DFT results

With r²SCAN+SOC, we obtain for electrons in CaS2O7 (P-1) a 900 K Seebeck coefficient when doped to 1e+18 carriers per cubic centimeter of -586 μV/K, a 900 K Seebeck coefficient when doped to 1e+19 carriers per cubic centimeter of -388 μV/K, a 900 K Seebeck coefficient when doped to 1e+20 carriers per cubic centimeter of -199 μV/K and a 900 K Seebeck coefficient when doped to 1e+21 carriers per cubic centimeter of -47 μV/K.

Calculations on holes in BiInTa₂O₈ (P1̄, No. 2) with HSE06+SOC (remark: The holes are so heavy that they may hop rather than move in bands, which the calculation assumes) yield a 900 K Seebeck coefficient when doped to 1e+18 carriers per cubic centimeter of 808 μV/K, a 900 K Seebeck coefficient when doped to 1e+19 carriers per cubic centimeter of 609 μV/K, a 900 K Seebeck coefficient when doped to 1e+20 carriers per cubic centimeter of 410 μV/K and a 900 K Seebeck coefficient when doped to 1e+21 carriers per cubic centimeter of 210 μV/K.

Calculations on electrons in half-Heusler MgCuBi with HSE06+SOC yield a 900 K Seebeck coefficient when doped to 1e+18 carriers per cubic centimeter of -8 μV/K, a 900 K Seebeck coefficient when doped to 1e+19 carriers per cubic centimeter of -8 μV/K, a 900 K Seebeck coefficient when doped to 1e+20 carriers per cubic centimeter of -8 μV/K and a 900 K Seebeck coefficient when doped to 1e+21 carriers per cubic centimeter of -14 μV/K.

Calculations on holes in Sr₃As₄ (Fdd2, No. 43) with r²SCAN+SOC (remark: The undoped crystal's own electrons and holes change the coefficient by 10 μV/K or more up to 10¹⁸ per cm³ at 600 K and up to 10¹⁹ at 900 K, and the second set's often at heavier doping and lower temperature too. Those values, of which some even have their sign reversed, hang on the gap, and on giving electrons and holes the same relaxation time. r2SCAN usually makes a gap too narrow. HSE06 gives these bands a gap of 1.12 eV) yield a 900 K Seebeck coefficient when doped to 1e+18 carriers per cubic centimeter of -160 μV/K, a 900 K Seebeck coefficient when doped to 1e+19 carriers per cubic centimeter of 452 μV/K, a 900 K Seebeck coefficient when doped to 1e+20 carriers per cubic centimeter of 348 μV/K and a 900 K Seebeck coefficient when doped to 1e+21 carriers per cubic centimeter of 160 μV/K.

With r²SCAN+SOC, we obtain for holes in Ca₃BiSb (Pmmn, No. 59) (remark: The undoped crystal's own electrons and holes change the coefficient by 10 μV/K or more up to 10¹⁸ per cm³ at 600 K and up to 10¹⁹ at 900 K, and the second set's often at heavier doping and lower temperature too. Those values hang on the gap, and on giving electrons and holes the same relaxation time. r2SCAN usually makes a gap too narrow. HSE06 gives these bands a gap of 0.82 eV) a 900 K Seebeck coefficient when doped to 1e+18 carriers per cubic centimeter of 113 μV/K, a 900 K Seebeck coefficient when doped to 1e+19 carriers per cubic centimeter of 334 μV/K, a 900 K Seebeck coefficient when doped to 1e+20 carriers per cubic centimeter of 188 μV/K and a 900 K Seebeck coefficient when doped to 1e+21 carriers per cubic centimeter of 70 μV/K.

With r²SCAN+SOC, we obtain for holes in Y2AgCuO4 (P-6m2) a 900 K Seebeck coefficient when doped to 1e+18 carriers per cubic centimeter of 812 μV/K, a 900 K Seebeck coefficient when doped to 1e+19 carriers per cubic centimeter of 613 μV/K, a 900 K Seebeck coefficient when doped to 1e+20 carriers per cubic centimeter of 414 μV/K and a 900 K Seebeck coefficient when doped to 1e+21 carriers per cubic centimeter of 212 μV/K.

With HSE06+SOC, we obtain for holes in SbO(PO₄) (C2/c, No. 15) a 900 K Seebeck coefficient when doped to 1e+18 carriers per cubic centimeter of 860 μV/K, a 900 K Seebeck coefficient when doped to 1e+19 carriers per cubic centimeter of 662 μV/K, a 900 K Seebeck coefficient when doped to 1e+20 carriers per cubic centimeter of 463 μV/K and a 900 K Seebeck coefficient when doped to 1e+21 carriers per cubic centimeter of 267 μV/K.

Calculations on electrons in ordered Mg₀.₅Hg₀.₅S (R3m, No. 160) with r²SCAN+SOC yield a 900 K Seebeck coefficient when doped to 1e+18 carriers per cubic centimeter of -403 μV/K, a 900 K Seebeck coefficient when doped to 1e+19 carriers per cubic centimeter of -215 μV/K and a 900 K Seebeck coefficient when doped to 1e+20 carriers per cubic centimeter of -79 μV/K.